First-principles data

sapphire (Al2O3), N_i, charge +2, spin 1/2, about C1 symmetry, nucleus: Al with 6 O at 1.81 to 2.03 Å, 2.55 Å from the atom with the most spin by PBEsol on HSE06 geometries (remark: a lower, rearranged state exists) -> ²⁷Al quadrupolar coupling constant 4.01 MHz, net unpaired spin inside the atomic Voronoi polyhedron 0.009 electrons